First-principles data

When the 180° domain wall on (11-20) in wurtzite ZnO (the armchair inversion boundary, at -1% biaxial strain across the polar axis) is calculated with r²SCAN+rVV10 (remark: not checked against measurements; small changes of the gap are unreliable), the calculated band gap (of a single domain, on the supercell's k-mesh) is 1.20 eV, the calculated band gap (with the walls, on the supercell's k-mesh) is 1.20 eV, the valence band edge relative to a single domain's is 0.04 eV and the conduction band edge relative to a single domain's is 0.04 eV.
When Mg-Ti co-doped wurtzite GaN with 16.7% Mg and 16.7% Ti on the cation sites (film orientation (0001), 0% biaxial strain, Ga32Mg8Ti8N48 simulation cell, one quasi-random structure) is calculated with HSE06 on r²SCAN+rVV10 geometries (remark: this method missed its lab check), the calculated band gap (counting any defect levels) is 2.75 eV.
We ran HSE06 on r²SCAN+rVV10 geometries on lithium and scandium co-doped zinc blende ZnO, 25 at.% Li and 25 at.% Sc on the cation sublattice (no applied stress, one SQS realization with cell contents Zn24Li12Sc12O48) (remark: this method missed its lab check) and found that its calculated band gap (counting any defect levels) is 3.19 eV.
We ran HSE06 on r²SCAN+rVV10 geometries on Al0.83Sc0.17N:Gd (4.17 cat%), layered hexagonal structure with the layers fixed flat (no applied stress, one SQS realization with cell contents Al38Sc8Gd2N48) (remark: this method missed its lab check; 4f levels left out) and found that its calculated band gap (counting any defect levels) is 3.31 eV.
When ZrO2 (Pca2₁) doped with Ce at 6.25% of the cation sublattice ((111) film, -3% biaxial strain, Zr30Ce2O64 SQS cell, homogeneous polarization switching via Pbcm with O crossing the cation planes) is calculated with HSE06 on r²SCAN+rVV10 geometries, the calculated band gap (at the transition state) is 4.08 eV.
When the (010) 180° domain wall in orthorhombic Pca21 Hf0.5Zr0.5O2 (with the tetragonal pattern kept and the polar layers in register, cations ordered in planes that alternate along c, at -3% biaxial strain across the polar axis) is calculated with HSE06 on r²SCAN+rVV10 geometries (remark: not checked against measurements), the calculated band gap (of a single domain, on the supercell's k-mesh) is 5.62 eV, the calculated band gap (with the walls, on the supercell's k-mesh) is 5.46 eV, the valence band edge relative to a single domain's is 0.16 eV and the conduction band edge relative to a single domain's is 0.01 eV.
We ran RPBE//rev-vdW-DF2 on rhodium tribromide (RhBr3) (C2/m) (remark: has imaginary modes; on a k-mesh that can miss the band edges) and found that its calculated band gap is 1.17 eV.
When perovskite SrHfO3 with 2 Ca for Sr in 8 formula units (one quasi-random cell, stress-free, space group P21/m) is calculated with HSE06 on r²SCAN+rVV10 geometries (remark: not checked against measurements), the calculated band gap is 5.91 eV.
When t-phase HfO2 (space group P42/nmc) with 37.5 cation% Sn (no applied stress, one SQS realization with cell contents Hf20Sn12O64) is calculated with r²SCAN (remark: not checked against measurements; the tetragonal cell is distorted, and is tetragonal only on average), the calculated band gap (counting any defect levels) is 3.61 eV.
We ran HSE on polar orthorhombic HfO2 (space group Pca2_1) with 3.12% of the cations replaced by Al and 3.12% by V (no applied stress, one SQS realization with cell contents Hf30AlVO64) (remark: not checked against measurements) and found that its calculated band gap (counting any defect levels) is 3.38 eV.
We ran r²SCAN on monoclinic (P21/c) Hf0.5Zr0.5O2 with Ca on 3.12% of the cation sites and compensating vacancies on 1.56% of the O sites (clamped to the polar phase's (111) plane at +2% biaxial strain, in its own lowest orientation, one quasi-random Zr16Hf15CaO63 cell) (remark: not checked against measurements) and found that its calculated band gap (counting any defect levels) is 4.12 eV.
We ran DFT-LDA on zincblende GaN with 50% Sc cation substitution (no applied stress, one SQS realization with cell contents Ga24Sc24N48) (remark: the same calculation in HSE06 missed its lab check) and found that its calculated band gap (counting any defect levels) is 2.72 eV.